Formula & Case & Functional & Remark & Bond length d(Cl-P) [Å] & d(Cl–Ru_surf) [Å] & Height above the topmost non-hydrogen atom of the adsorbate-free surface [Å] \\
\hline
adsorbate-free Ru (0001) facet & Cl atom (bonded to P, and to Ru of the surface; one of 2 alike) of intact adsorbed PCl3, coverage 0.99 × 10¹⁴ cm⁻² & r2SCAN+rVV10 & at best metastable, as a reacted form is lower & 2.21 & 2.51 & 2.5 \\